PW6B95-D3(BJ)//ωB97X-D3(BJ) gives the gas-phase ligand exchange TiCpCl3 + Al(CH3)3 → Ti(CH3)Cl3 + Al(CH3)2Cp (remark: not checked against measurements) a reaction enthalpy at 298 K of 98.1 kJ/mol.